Calculated properties

Within HSE06 on r2SCAN geometries, an O atom (bonded to 2 Ga and 1 Zn at 1.82 to 2.06 Å) in Ga-Zn-O in the amorphous phase (Ga:Zn at. ratio 2:1) (defect-free, quenched sample 8) (remark: such values missed their lab check; a learned potential made the glass; the sign means little, as η is near 1) is found to have a ¹⁷O quadrupole coupling constant (C_Q) of -5.52 MHz.

An O atom (bonded to 3 Ga; 3.72 Å from the defect) at interstitial H (charge -1; as a hydroxyl; nearest metals Zn at 2.3 Å, Ga at 2.3 Å, In at 2.5 Å, Ga at 2.8 Å and Ga at 3.0 Å) in non-crystalline In–Ga–Zn oxide with [In]:[Ga]:[Zn] = 1:4:1 was studied in LAK on r2SCAN geometries (remark: such values missed their lab check; a learned potential made the glass; metals trap two of the electrons, and in HSE06 such forms are almost never as stable as charge +1), where its ¹⁷O quadrupole coupling constant (C_Q) equals 3.66 MHz.

Within HSE06 on r2SCAN geometries, an O atom (bonded to 2 Ga and 2 Zn at 1.85 to 2.25 Å) in amorphous Ga-Zn oxide (Ga:Zn = 1:2) (defect-free, quenched sample 6) (remark: such values missed their lab check; a learned potential made the glass) is found to have a ¹⁷O quadrupole coupling constant (C_Q) of -2.71 MHz.

An O atom (bonded to 3 Ga; 2.87 Å from the defect) at interstitial H (charge -1; as a hydroxyl; nearest metals Ga at 2.5 Å, In at 2.5 Å, In at 2.7 Å, In at 2.7 Å and In at 2.8 Å) in In-Ga-O in the amorphous phase (In:Ga at. ratio 1:1) was studied in r²SCAN (remark: such values missed their lab check; a learned potential made the glass; it may ionize in a larger cell; metals trap two of the electrons, and in HSE06 such forms are almost never as stable as charge +1; includes a lasting rearrangement of the glass), where its ¹⁷O quadrupole coupling constant (C_Q) equals 5.24 MHz and its quadrupole asymmetry parameter η equals 0.48.

Within LAK on r2SCAN geometries, an O atom (bonded to 2 Ga and 2 Zn; to 1 Ga and 2 Zn without the defect; 1.78 Å from the defect) at an O vacancy (charge +2; the missing O was bonded to 1 In, 2 Ga and 1 Zn; nearest metals In at 2.0 Å, Ga at 2.0 Å, Zn at 2.2 Å, Ga at 2.4 Å and Ga at 3.4 Å) in non-crystalline In–Ga–Zn oxide with [In]:[Ga]:[Zn] = 2:3:1 (remark: such values missed their lab check; a learned potential made the glass; includes a lasting rearrangement of the glass) is found to have a ¹⁷O quadrupole coupling constant (C_Q) of -2.88 MHz.

An O atom (bonded to 3 Ga; to 4 Ga without the defect; 3.03 Å from the defect) at an O vacancy holding one H (charge -1; as H on metal; the missing O was bonded to 3 Ga; nearest metals Ga at 1.9 Å, Ga at 2.0 Å, Ga at 2.5 Å, Ga at 2.9 Å and Zn at 3.0 Å) in Ga-Zn-O in the amorphous phase (Ga:Zn at. ratio 5:1) was studied in r²SCAN (remark: such values missed their lab check; a learned potential made the glass; metals trap two of the electrons; includes a lasting rearrangement of the glass), where its ¹⁷O quadrupole coupling constant (C_Q) equals 6.20 MHz and its quadrupole asymmetry parameter η equals 0.37.

Within HSE06 on r2SCAN geometries, an O atom (bonded to 2 Ga and 2 Zn; 2.77 Å from the defect) at an O vacancy holding one H (charge -1; as H on metal; the missing O was bonded to 1 In and 2 Ga; nearest metals Ga at 1.7 Å, Ga at 1.8 Å, In at 2.4 Å, Zn at 2.8 Å and Zn at 3.2 Å) in amorphous InGaZnO₄ (remark: such values missed their lab check; a learned potential made the glass; metals trap two of the electrons, and in HSE06 such forms are almost never as stable as charge +1) is found to have a ¹⁷O quadrupole coupling constant (C_Q) of -4.22 MHz.

An O atom (bonded to 3 Ga at 1.81 to 1.93 Å) in amorphous In-Ga oxide (In:Ga = 1:5) (defect-free, quenched sample 8) was studied in HSE06 on r2SCAN geometries (remark: such values missed their lab check; a learned potential made the glass), where its ¹⁷O quadrupole coupling constant (C_Q) equals 5.83 MHz.

An O atom (bonded to 2 Ga and 1 Zn; 2.74 Å from the defect) at interstitial H (charge -1; as H on metal; nearest metals Zn at 1.6 Å, Zn at 1.7 Å, Ga at 3.2 Å, Ga at 3.2 Å and Ga at 3.5 Å) in Ga-Zn-O in the amorphous phase (Ga:Zn at. ratio 1:1) was studied in r²SCAN (remark: such values missed their lab check; a learned potential made the glass; usually not the lowest form at this charge; includes a lasting rearrangement of the glass), where its ¹⁷O quadrupole coupling constant (C_Q) equals 5.35 MHz and its quadrupole asymmetry parameter η equals 0.50.

Within r²SCAN, an O atom (bonded to 1 In and 2 Ga at 1.87 to 2.14 Å) in In-Ga-O in the amorphous phase (In:Ga at. ratio 1:2) (defect-free, quenched sample 8) (remark: such values missed their lab check; a learned potential made the glass) is found to have a ¹⁷O quadrupole coupling constant (C_Q) of 2.87 MHz and a quadrupole asymmetry parameter η of 0.75.

Within LAK on r2SCAN geometries, an O atom (bonded to 2 In and 1 Ga; to 3 In and 1 Ga without the defect; 2.83 Å from the defect) at an O vacancy holding one H (charge +1; as H on metal; the missing O was bonded to 1 In and 2 Ga; nearest metals In at 1.6 Å, Ga at 1.9 Å, Ga at 3.2 Å, In at 3.2 Å and Ga at 3.3 Å) in In-Ga-O in the amorphous phase (In:Ga at. ratio 2:1) (remark: such values missed their lab check; a learned potential made the glass; includes a lasting rearrangement of the glass) is found to have a ¹⁷O quadrupole coupling constant (C_Q) of 4.69 MHz.

An O atom (bonded to 4 In; 2.90 Å from the defect) at interstitial H (charge -1; as a hydroxyl; nearest metals In at 2.6 Å, In at 2.7 Å, In at 2.7 Å, In at 2.7 Å and In at 2.9 Å) in amorphous In₂O₃ was studied in r²SCAN (remark: such values missed their lab check; a learned potential made the glass; it may ionize in a larger cell; metals trap two of the electrons, and in HSE06 such forms are almost never as stable as charge +1; the sign means little, as η is near 1), where its ¹⁷O quadrupole coupling constant (C_Q) equals -2.09 MHz and its quadrupole asymmetry parameter η equals 0.99.

Within LAK on r2SCAN geometries, an O atom (bonded to 3 In and 1 Zn; 3.19 Å from the defect) at an O vacancy (charge 0; the missing O was bonded to 2 In and 2 Zn; nearest metals In at 1.8 Å, In at 1.9 Å, Zn at 2.0 Å, Zn at 2.6 Å and Ga at 3.7 Å) in non-crystalline In–Ga–Zn oxide with [In]:[Ga]:[Zn] = 5:1:6 (remark: such values missed their lab check; a learned potential made the glass) is found to have a ¹⁷O quadrupole coupling constant (C_Q) of -1.35 MHz.

An O atom (bonded to 2 In, 1 Ga and 1 Zn; to 2 In and 1 Ga without the defect; 3.28 Å from the defect) at an O vacancy (charge 0; the missing O was bonded to 2 In, 1 Ga and 1 Zn; nearest metals Zn at 1.5 Å, Ga at 1.7 Å, In at 2.2 Å, In at 2.7 Å and In at 3.2 Å) in non-crystalline In–Ga–Zn oxide with [In]:[Ga]:[Zn] = 3:2:1 was studied in LAK on r2SCAN geometries (remark: such values missed their lab check; a learned potential made the glass), where its ¹⁷O quadrupole coupling constant (C_Q) equals 3.48 MHz.

Within r²SCAN, an O atom (bonded to 3 In and 1 Zn; 3.78 Å from the defect) at interstitial H (charge +1; as a hydroxyl; nearest metals Zn at 2.3 Å, In at 2.6 Å, In at 2.7 Å, In at 2.8 Å and In at 3.0 Å) in In-Zn-O in the amorphous phase (In:Zn at. ratio 2:1) (remark: such values missed their lab check; a learned potential made the glass) is found to have a ¹⁷O quadrupole coupling constant (C_Q) of 2.68 MHz and a quadrupole asymmetry parameter η of 0.31.

An O atom (neighbours In at 2.11 Å (which has 5 O), In at 2.12 Å (6 O), In at 2.15 Å (4 O); 2.46 Å from the defect) at interstitial H (charge -1; as H on metal; nearest metals In at 1.9 Å, In at 2.0 Å, In at 2.6 Å, In at 3.2 Å and In at 3.5 Å) in In-Zn-O in the amorphous phase (In:Zn at. ratio 1:1) was studied in LAK on r2SCAN geometries (remark: such values missed their lab check; a learned potential made the glass; usually not the lowest form at this charge), where its ¹⁷O quadrupole coupling constant (C_Q) equals 3.33 MHz and its quadrupole asymmetry parameter η equals 0.36.

An O atom (bonded to 4 Ga; to 3 Ga without the defect; 2.88 Å from the defect) at an O vacancy holding two H (charge +2; as one H on metal and a hydroxyl; the missing O was bonded to 3 Ga; nearest metals Ga at 1.8 Å, Ga at 1.8 Å, Ga at 2.3 Å, Ga at 2.9 Å and Ga at 3.3 Å) in amorphous Ga₂O₃ was studied in r²SCAN (remark: such values missed their lab check; a learned potential made the glass), where its ¹⁷O quadrupole coupling constant (C_Q) equals -3.31 MHz and its quadrupole asymmetry parameter η equals 0.53.

An O atom (bonded to 2 In and 1 Ga; 2.57 Å from the defect) at interstitial H (charge -1; as H on metal; nearest metals In at 1.9 Å, In at 2.0 Å, Zn at 2.5 Å, In at 3.0 Å and In at 3.6 Å) in non-crystalline In–Ga–Zn oxide with [In]:[Ga]:[Zn] = 10:1:1 was studied in LAK on r2SCAN geometries (remark: such values missed their lab check; a learned potential made the glass; usually not the lowest form at this charge), where its ¹⁷O quadrupole coupling constant (C_Q) equals 4.56 MHz.